Computed values

r²SCAN ΔSCF on r²SCAN+rVV10 geometries run on pristine α-Al2O3(0001), surface Al atom (bonded to 3 O, and to N of the adsorbate; 0.3 Å above the adsorbate-free surface's top heavy atom; one of 3 alike) beside intact adsorbed W(NtBu)2(NMe2)2, coverage = 0.73/nm2 (remark: its lab check passed, but had no case like this) finished: Al 2p3/2 core-level shift with respect to the substrate line = -0.51 eV, initial-state component of the Al 2p3/2 binding energy shift with respect to the substrate line = -0.59 eV, core-hole screening contribution to the Al 2p3/2 BE shift relative to the substrate signal = 0.08 eV